Computed values

* polar orthorhombic (Pca21) HfO2 with Ca on 6.25% of the cation sites and W on 6.25% of the cation sites, stress-free, one quasi-random Hf28Ca2W2O64 cell, uniform polarization reversal with oxygen crossing the cation planes, through Pbcm: DFT (r2SCAN) (remark: not checked against measurements) energy barrier to polarisation reversal, ΔEb 162.9 meV per formula unit, total energy change on polarization reversal with the dopant configuration frozen 1.2 meV per formula unit, half the switched polarization along c 69.7 μC/cm²
* polar orthorhombic (Pca21) Hf0.5Zr0.5O2 with Sc on 12.5% of the cation sites and Mo on 6.25% of the cation sites, stress-free, one quasi-random Hf13Zr13Sc4Mo2O64 cell, uniform polarization reversal through the tetragonal structure: r2SCAN+rVV10 (remark: not checked against measurements) energy barrier to polarisation reversal, ΔEb 35.3 meV per formula unit, total energy change on polarization reversal with the dopant configuration frozen 4.0 meV per formula unit, half the switched polarization along c 49.8 μC/cm²
* polar orthorhombic (Pca21) ZrO2 with Gd on 12.5% of the cation sites and compensating vacancies on 3.12% of the O sites, (001) film at +2% biaxial strain, one quasi-random Zr28Gd4O62 cell, lowest unconstrained path found for polarization reversal in 32 formula units: r2SCAN+rVV10 (remark: not checked against measurements; a more distorted form of the stress-free polar phase is lower) energy barrier to polarisation reversal, ΔEb 17.3 meV per formula unit
* O-deficient orthorhombic Pca2_1 HfO2 with uncompensated vacancies on 3.12% of the O sites, (001) film at +2% biaxial strain, Hf32O62 cell, lowest unconstrained path found for polarization reversal in 32 formula units: DFT (r2SCAN) (remark: not checked against measurements; the path passes a structure below both polar states; the saddle is unconfirmed; its saddle is one of uniform reversal; a path that begins at a vacancy wasn't tried) energy barrier to polarisation reversal, ΔEb 26.8 meV per formula unit